YB (Cmcm) by DFT-r2SCAN => V/N 18.5 A^3/atom
BaLu₂O₄ (Cmcm) by DFT-HSE06 => calculated band gap Eg 4.42 eV